DFT results

Ti3MoRu3Co (P4mm) (+1% biaxial strain in the (100) plane) was studied in HSEsol (remark: doubtful), where its E_strained − E_unstrained equals 4.293 meV/atom and its ⟨σ∥⟩ (tension positive) equals 4.765 GPa.